Relaxed structures from a DFT study of the gas-phase protolysis PtF6 + HBr → PtBrF5 + HF

They can include metastable forms and fragments. Learned potentials proposed many of the starting structures.

A free molecule (1 Br, 5 F and 1 Pt atoms, triplet), relaxed in ωB97X-D3(BJ):
7
pbc="F F F"
Pt 0.019 -0.014 0.075
Br -0.549 0.421 -2.258
F -0.496 1.724 0.535
F -1.721 -0.612 0.385
F 1.758 0.583 -0.236
F 0.537 -1.755 -0.369
F 0.453 -0.348 1.867

A free molecule (1 Br, 5 F and 1 Pt atoms, singlet), relaxed in ωB97X-D3(BJ):
7
pbc="F F F"
Pt 0.02 -0.015 0.08
Br -0.551 0.424 -2.267
F -0.498 1.725 0.53
F -1.721 -0.612 0.387
F 1.76 0.582 -0.23
F 0.537 -1.755 -0.371
F 0.453 -0.35 1.872

The products' complex (1 Br, 6 F, 1 H and 1 Pt atoms, triplet), relaxed in ωB97X-D3(BJ):
9
pbc="F F F"
Pt 0.461 -0.49 0.298
F -1.639 1.676 -1.262
F -0.567 1.032 0.843
F -0.991 -1.567 0.734
F 1.107 -0.658 2.058
F 1.465 -1.965 -0.209
F 1.864 0.661 -0.104
Br -0.369 -0.296 -2.014
H -1.33 1.605 -0.345

An intermediate (1 Br, 6 F, 1 H and 1 Pt atoms, triplet), relaxed in ωB97X-D3(BJ):
9
pbc="F F F"
Pt 0.1 -0.205 0.226
F 0.553 -1.959 -0.211
F -1.756 -0.757 -0.108
F -0.096 1.85 0.749
F 0.17 0.242 -1.716
F 1.853 0.512 0.541
F -0.023 -0.592 2.065
Br -1.671 -0.932 -2.407
H 0.871 1.84 0.861

The reactants' complex (1 Br, 6 F, 1 H and 1 Pt atoms, triplet), relaxed in ωB97X-D3(BJ):
9
pbc="F F F"
Pt 0.382 -0.661 -0.42
F 2.078 -0.542 0.33
F 0.114 1.304 -0.11
F -0.328 -0.955 1.308
F -1.36 -0.754 -1.079
F 1.051 -0.327 -2.114
F 0.625 -2.494 -0.705
Br -1.264 1.548 1.654
H -1.297 2.882 1.136
